Simulation summary

an isolated slab with 6 metal-atom layers built from bulk P42/nmc HfO₂ in the (101) orientation (indexed on a 3.6 × 3.6 × 5.2 Å cell, bare, doped with 1 Si for Hf per 45 Å² cell, dopants in the second cation layer) was studied in r²SCAN on r²SCAN+rVV10 geometries (remark: not checked against measurements), where its E_sol (α-cristobalite in, m-HfO₂ out) equals 0.747 eV per Si and its vacuum-level offset of the doped film minus that of the undoped film (dopant-side face relative to the opposite face) equals 0.18 eV.